DFT results

formula & space group & case & functional & result \\
\hline
Sr2GdCu2TaO8 & I4/mcm & - & r2SCAN+U & volume 12.4 Å³/atom \\
ZnCr2O4 & Fd-3m & - & r²SCAN & theoretical band gap 2.64 eV \\
MgSc2Te4 & Fd-3m & - & r²SCAN & shear modulus 17 GPa; Young's modulus 45 GPa \\
KLi₂P (potassium lithium phosphide) & P6/mmm & (101̄0) face & r²SCAN & ionization energy 2.63 eV \\